Simulation summary

IrN2 (space group P21/c) was studied in HSE06, where its calculated electronic band gap equals 1.18 eV.